Simulation summary

- Ru2Co2NiSi10 [Cm], +3% biaxial strain in the (001) plane: MACE-MPA-0 (machine-learned potential) volume per atom 14.1 Å^3/atom
- InSbSe3, atomically thin sheet, on the lattice of BiSbSe3: DFT (PBE) calculated band gap 0.67 eV
- SrBaRu2O6 [I-42m, #121]: DFT-LDA net magnetization 0.31 Bohr magnetons per atom
- LiPdGa2 [P4/mmm, #123], P4/mmm order with 67% unlike pairs: r2SCAN meta-GGA electronic density of states near the Fermi level (within about 0.4 eV) 0.317 states/eV per atom, relative energy E_rel (reference: Fm-3m ordering) 83.20 meV/atom